compound	symmetry	case	method	remark	result
Ga$_{7}$AlAs$_{8}$	No. 216	manganese interstitial defect (Mn$_\text{i}$), ordered alloy, chemical potentials referenced to the elemental phases	r²SCAN with HSE06 band edges	a lower state may be missing; not checked against measurements	defect formation enthalpy with the Fermi energy at midgap 1.62 eV; most stable charge state with the Fermi level at midgap 2 e
GaAlSb$_{2}$	No. 115	arsenic-for-antimony substitution (AsSb), ordered alloy, chemical potentials referenced to the elemental phases	r²SCAN+rVV10 with HSE06 band edges	not checked against measurements	defect formation enthalpy with the Fermi energy at midgap -0.41 eV; most stable charge state with the Fermi level at midgap 0.00 e
cubic SrTiO$_{3}$	No. 221	platinum interstitial defect (Pt$_\text{i}$), Δμ$_{i}$ = 0 for all elements, relative to the elemental phases	rev-vdW-DF2 with HSE06 band edges	a lower state may be missing; not checked against measurements	defect formation enthalpy with the Fermi energy at midgap 3.49 eV; most stable charge state with the Fermi level at midgap 2 e
cubic BAs	F-43m	interstitial Ar, with the pure elements as reservoirs	DFT-HSE06	a lower state may be missing; not converged with the cell's size; not checked against measurements	defect formation enthalpy with the Fermi energy at midgap 11.30 eV; most stable charge state with the Fermi level at midgap 0.00 e; formation energy at the VBM for charge state 0 11.30 eV
InAl$_{3}$P$_{4}$	No. 215	beryllium-for-indium substitution (BeIn), ordered alloy, chemical potentials referenced to the elemental phases	r²SCAN with HSE06 band edges	not checked against measurements	defect formation enthalpy with the Fermi energy at midgap 0.35 eV; most stable charge state with the Fermi level at midgap -1 e
InAlP$_{2}$	No. 115	cerium-for-indium substitution (CeIn), Δμ$_{i}$ = 0 for all elements, relative to the elemental phases	rev-vdW-DF2 with HSE06 band edges	not checked against measurements	defect formation enthalpy with the Fermi energy at midgap -0.04 eV; most stable charge state with the Fermi level at midgap 0.00 e
InAl3As4	P-43m	B on In's site, an ordered alloy, with the pure elements as reservoirs	rev-vdW-DF2 with HSE06 band edges	not checked against measurements	defect formation enthalpy with the Fermi energy at midgap 1.15 eV; most stable charge state with the Fermi level at midgap 0.00 e
Aurivillius-phase SrBi$_{2}$Ta$_{2}$O$_{9}$	No. 36	gold interstitial defect (Au$_\text{i}$), dopant-favourable growth limit, μ_Au − μ_Au(elemental) = 0 eV	r²SCAN with HSE06 band edges	a lower state may be missing; not checked against measurements	defect formation enthalpy with the Fermi energy at midgap 2.59 eV